Simulation summary

We ran optB88-vdW//rev-vdW-DF2 on cyclo[CCCCHCHCH] adsorbed on Si/Ti-terminated C54-TiSi2(131) (axes a < b < c) (remark: the same calculation in rev-vdW-DF2 missed its lab check) and found that its formation energy with CH4(g) and H2(g) as reference states is 6.58 eV.

When the molecular O2 interstitial defect in a-InGaZnO4 (at a site beside a void where it rests at charge 0 as a triplet O2 molecule, with O bonded to In at 2.62 Å, and O bonded to no metal, Fermi level at the conduction band minimum, against O2 gas) is calculated with r²SCAN (remark: a learned potential made the glass; not checked against measurements, and a related check on crystals missed; without dispersion; one site in one model; includes a lasting rearrangement of the glass), the formation energy in charge state -2 is -0.73 eV.

We ran optB88-vdW//rev-vdW-DF2 on C2 on the (10-11) surface of ruthenium (remark: the same calculation in rev-vdW-DF2 missed its lab check) and found that its formation energy with CH4(g) and H2(g) as reference states is 2.73 eV.

When atomic O on N(CH3)2-precovered Mo(110) (4.5 N(CH3)2/nm²) (1.12 nm² cell) is calculated with r2SCAN+rVV10//rev-vdW-DF2 (remark: the same calculation in rev-vdW-DF2 missed its lab check on clean surfaces), the formation energy with H2O(g) and H2(g) as reference states is -1.86 eV and the ΔE_ads relative to the clean surface (positive = weaker adsorption) is 0.05 eV.